Calculated properties

Within PBEsol ΔSCF on r2SCAN+rVV10 geometries, a surface Zr atom (bonded to 8 O; 1.9 Å below the adsorbate-free surface's top heavy atom) beside reacted SiH2Cl2 (split into SiH2 (on O) and 2 × Cl (on Zr)) on hydroxylated monoclinic ZrO2(-111), with 4.5 bridging OH per nm² (coverage 0.75 per nm²) (remark: its lab check passed, but had no case like this; its calibration, in a metal, may not carry over; other products may be lower; less sure for a transition metal in a compound) is found to have a Zr 3d5/2 core-level binding energy (CLBE, from the surface's pre-adsorption vacuum level, aligned to one measured peak) of 185.86 eV.